crystal & symmetry & system & experimental value & functional & remark & result \\
\hline
M-phase (P21/c) Hf$_{0.5}$Zr$_{0.5}$O$_2$ (110) film with 8 layers of metal ions and vacuum on both sides & - & Hf and Zr in alternate planes, with 1 × (O added as a peroxide) on each face per 38 Å² cell & - & r2SCAN+rVV10 & not checked against measurements & surface energy γ (mean of both faces, relative to the crystal and free O2 at 0 K) 1.83 J m⁻²; energy above the monoclinic bulk (space group P21/c), with O$_2$ referenced to the free molecule at 0 K 546.7 meV per cation; energy of the parent bulk crystal relative to the bulk monoclinic (P21/c) phase 0.4 meV per cation; ΔE$_{rxn}$ for bare film + O$_2$ → surface peroxide, per O added (negative if exothermic) 0.069 eV; absolute electrostatic potential energy difference between the vacuum regions on either side of the slab 0.09 eV; shift in bulk-based ionization potential from the bare-slab value (averaged over both surfaces) 0.46 eV \\
Ti & P63/mmc & (11-29) surface, unreconstructed, vicinal to (0001) & Ti (phase not stated): mean surface energy 1.69 J/m² (at melting point) & PBEsol & not checked against measurements & surface energy γ 2.28 J m⁻² \\
slab model of the orthorhombic Pbcn HfO$_2$ (100) surface (free-standing, 5 cation layers) & - & indexed on a 4.9 × 5.7 × 5.2 Å cell, bare & - & r2SCAN on r2SCAN+rVV10 geometries & not checked against measurements; it may have no barrier to the lower form; only metastable & surface energy γ (mean of both faces) 2.12 J m⁻²; E − E(bulk monoclinic P21/c) 877.3 meV per cation; absolute electrostatic potential energy difference between the vacuum regions on either side of the slab 0.00 eV \\
isolated slab with 4 metal-atom layers built from bulk ferroelectric Pca21 ZrO$_2$ in the (110) orientation & - & polar axis c, bare & - & HSE06 on r2SCAN+rVV10 geometries & not checked against measurements; it may have no barrier to the lower form; only metastable & surface energy γ (mean of both faces) 1.45 J m⁻²; E − E(bulk monoclinic P21/c) 905.4 meV per cation; absolute electrostatic potential energy difference between the vacuum regions on either side of the slab 0.00 eV \\
a free-standing (110) film of 12 cation layers cut from anatase (I41/amd) TiO2 & - & with 1 HF taken up on each face per 25 Å² cell & - & PBEsol on r2SCAN+rVV10 geometries & not checked against measurements & surface energy γ (mean of both faces, relative to the crystal and free HF at 0 K) 0.00 J m⁻²; mean HF uptake energy per molecule, relative to the adsorbate-free film (negative if downhill) -1.889 eV \\
isolated (100)-oriented ZnO film with 6 cation layers, taken from the body-centred tetragonal P42/mnm structure & - & indexed on a 5.5 × 5.5 × 3.3 Å cell, 2×1 cell, with 2 H2O taken up on each face per 36 Å² cell & - & r2SCAN on r2SCAN+rVV10 geometries & the same calculation in r2SCAN+rVV10 missed its lab check & surface energy γ (mean of both faces, relative to the crystal and free H2O at 0 K) -0.14 J m⁻²; mean H$_2$O uptake energy per molecule, relative to the adsorbate-free film (negative if downhill) -1.010 eV \\
4-cation-layer (10$\bar{1}$0) free-standing slab of La$_2$O$_3$ in the hexagonal P-3m1 phase & - & indexed on a 3.9 × 3.9 × 6.1 Å cell, 2×1 cell, with 2 HF taken up on each face per 48 Å² cell & - & HSE06 on r2SCAN+rVV10 geometries & not checked against measurements & surface energy γ (mean of both faces, relative to the crystal and free HF at 0 K) -0.60 J m⁻²; film energy relative to the bulk hexagonal (P-3m1) phase and free HF molecules at 0 K -223.0 meV per cation \\
free-standing Al$_2$O$_3$($\bar{2}$01) (θ parent phase, C2/m, thickness of 4 cation layers) & - & indexed on a 11.8 × 2.9 × 5.6 Å cell, bare & - & one-shot HSE06 on r2SCAN+rVV10 orbitals and geometries & not checked against measurements & surface energy γ (mean of both faces) 1.29 J m⁻² \\